Computed values

Compound, Symmetry, Functional, Result
C9H6BrClS, P21/c, hybrid DFT (HSE06), calculated minimum vertical gap between the valence and conduction bands 3.98 eV; calculated electronic band gap E_g with SOC included 3.95 eV
SrIrPdAl2, "P4/nmm, no. 129", DFT (r2SCAN), magnitude of C_Q(Pd) 134 MHz; highest NQR transition frequency for Pd 40.2 MHz
Ag6Ga2Sn, C2/c, DFT (r2SCAN), calculated band gap 0.00 eV
Zr2Fe15Al2, "R-3m, no. 166", DFT (r2SCAN), net magnetic moment μ 1.85 μB/atom